Within r2SCAN+rVV10, monoclinic C18H10N4 [C2/c] is found to have an average Bader charge of C of 0.23 e, an average Bader charge of H of 0.09 e and an average Bader charge of N of -1.27 e.